LiZnNiF6 (space group P4_2nm, tetragonal) by r2SCAN+U → opposite-spin valence band edge below the VBM 0.50 eV, energy separation between the spin-up and spin-down conduction band minima 1.74 eV
K2Be3Mn2F12 (space group P2_13, cubic) by DFT-HSE06 → calculated E_g^dir 5.86 eV